Formula; Space group; Case; Functional; Remark; Result
SnPtS2Te2; Imm2; Sb substituting for Te (next to 2 Pt and 1 Sn), 1 in 8; PBEsol; -; electronic density of states near the Fermi level (within about 0.4 eV) 0.292 states/eV per atom
orthorhombic Ag2In3Sn3; #21; -; r2SCAN+SOC; -; electronic density of states near the Fermi level (within about 0.4 eV) 0.363 states/eV per atom
rhombohedral MnRuFeAl; #160; neutral Mn-on-Al antisite defect, 32-site supercell; PBEsol; -; "electronic density of states near the Fermi level (within about 0.4 eV) 0.729 states/eV per atom; spin polarization ratio near the Fermi energy 13.96 %; total spin magnetic moment of the cell 3.487 μB; maximum local spin moment 2.638 μB"
cubic Sc3TiN4; #221; Cd replacing Sc, 8.33% Cd doping; LDA; -; electronic density of states near the Fermi level (within about 0.4 eV) 0.171 states/eV per atom
cubic SrYIr4; #216; La replacing Sr, site fraction 1/4; PBEsol; -; electronic density of states near the Fermi level (within about 0.4 eV) 0.768 states/eV per atom
rhombohedral Sn2In3AuS8; #160; -; PBEsol; -; electronic density of states near the Fermi level (within about 0.4 eV) 0.149 states/eV per atom
trigonal Nb3Si5C8; #156; N replacing C (site 4 of 8), 12.5% N doping; r2SCAN+rVV10; -; electronic density of states near the Fermi level (within about 0.4 eV) 0.393 states/eV per atom
Ta2GaC MAX phase; #194; -; MS-PBEl; -; electronic density of states near the Fermi level (within about 0.4 eV) 0.341 states/eV per atom
rhombohedral Y2Rh3Ge; #166; Ga replacing Ge, site fraction 1/4; PBEsol; -; electronic density of states near the Fermi level (within about 0.4 eV) 0.540 states/eV per atom
TiTaCr4; F-43m; Sc substituting for Ti, 1 in 4; AM05; -; electronic density of states near the Fermi level (within about 0.4 eV) 0.714 states/eV per atom
cubic Ba2ScSnO6; #225; neutral Ba vacancy, 30-site supercell; r2SCAN; -; electronic density of states near the Fermi level (within about 0.4 eV) 0.853 states/eV per atom
cubic V6WGe; #200; neutral W-on-vanadium antisite defect, 32-site supercell; r2SCAN; -; electronic density of states near the Fermi level (within about 0.4 eV) 0.831 states/eV per atom
trigonal YGaGe; #156; neutral Ge vacancy, 24-site supercell; PBEsol; -; electronic density of states near the Fermi level (within about 0.4 eV) 0.346 states/eV per atom
orthorhombic Ti8Nb8Mo15Pb; #71; -; r2SCAN+SOC; -; electronic density of states near the Fermi level (within about 0.4 eV) 1.019 states/eV per atom
monoclinic TiVSn2S8; #12; neutral Sn interstitial, 24-site supercell; r2SCAN; -; "electronic density of states near the Fermi level (within about 0.4 eV) 0.249 states/eV per atom; spin polarization ratio near the Fermi energy 35.89 %; total spin magnetic moment of the cell 3.907 μB; maximum local spin moment 1.671 μB"
tetragonal CaMgGa2; #123; -; vdW-DF-cx; -; electronic density of states near the Fermi level (within about 0.4 eV) 0.333 states/eV per atom
hexagonal Zr5Sb3Se; #193; As replacing Sb, site fraction 1/12; r2SCAN; -; electronic density of states near the Fermi level (within about 0.4 eV) 0.557 states/eV per atom
monoclinic Y2Rh3Sn5; #4; Al replacing Sn (site 5 of 5), site fraction 1/20; HSE06; -; electronic density of states near the Fermi level (within about 0.4 eV) 0.348 states/eV per atom
orthorhombic Ti3Nb3Si4; #38; Hf replacing Ti (6-fold site), site fraction 1/9; vdW-DF3-opt1; -; electronic density of states near the Fermi level (within about 0.4 eV) 0.422 states/eV per atom
TaPdNiTe3; -; nanosheet; HSE06; doubtful; electronic density of states near the Fermi level (within about 0.4 eV) 0.241 states/eV per atom
tetragonal Cs4IrRhBr10; #139; -; optB88-vdW; -; "electronic density of states near the Fermi level (within about 0.4 eV) 0.802 states/eV per atom; spin polarization ratio near the Fermi energy -15.68 %; maximum local spin moment 0.371 μB"
trigonal Ta3MoGa2C2; #156; Pb replacing Ga (next to 6 Ga and 6 Ta), site fraction 1/8; HSE06; -; electronic density of states near the Fermi level (within about 0.4 eV) 0.335 states/eV per atom
orthorhombic Mg5ZnGa6; #71; Al replacing Mg (site 1 of 3), site fraction 1/15; LDA; -; electronic density of states near the Fermi level (within about 0.4 eV) 0.346 states/eV per atom
C15 ThOs2; -; neutral Th vacancy, 24-site supercell; HSE12; -; electronic density of states near the Fermi level (within about 0.4 eV) 0.577 states/eV per atom